First-principles data

rev-vdW-DF2 gives H at a subsurface interstitial site of Ru(10-11) (H: 1.5 at./nm², strongest-binding site ≤ 2.15 Å deep) a lowest of the three vibrational frequencies of H (host atoms fixed) of 774 cm-1, a H vibrational frequency (second highest of three modes, frozen lattice) of 910 cm-1 and a wavenumber ν̃ of the highest of three localised hydrogen vibrations in a static lattice of 971 cm-1.